Simulation summary

| Compound | Space group | Case | Method | Result |
|---|---|---|---|---|
| KMo6S8 | R-3 | - | r2SCAN | mass per unit volume 4.89 g cm⁻³; atomization energy per atom 4.79 eV atom⁻¹; DOS(E_F) 0.524 per eV per atom |
| ZrVGe | I4/mmm | - | r2SCAN | mass per unit volume 7.04 g cm⁻³ |
| YInSe2 | R-3m | - | r²SCAN+rVV10 | mass per unit volume 5.36 g cm⁻³; ΔE vs. competing phases 33 meV/atom; atomization energy per atom 4.60 eV atom⁻¹ |
| RbOH·H2O | Cm | - | r2SCAN | mass per unit volume 2.86 g cm⁻³; ΔE vs. competing phases -26 meV/atom |
| Zr3Ta2Al3B | P63/mcm | - | r2SCAN | mass per unit volume 7.67 g cm⁻³; ΔE vs. competing phases 85 meV/atom; atomization energy per atom 6.04 eV atom⁻¹; DOS(E_F) 0.80 per eV per atom |
| CaNiPN | P4/nmm | - | r2SCAN | mass per unit volume 4.44 g cm⁻³; ΔE vs. competing phases -17 meV/atom; atomization energy per atom 4.83 eV atom⁻¹; DOS(E_F) 0.37 per eV per atom |
| NaNiSe | P4/nmm | spin-unpolarized | r2SCAN | mass per unit volume 5.05 g cm⁻³; atomization energy per atom 3.31 eV atom⁻¹; DOS(E_F) 1.068 per eV per atom |
| NaSrZn2H2 | R3m | - | r2SCAN | mass per unit volume 3.64 g cm⁻³; ΔE vs. competing phases 143 meV/atom; atomization energy per atom 1.99 eV atom⁻¹; DOS(E_F) 0.24 per eV per atom |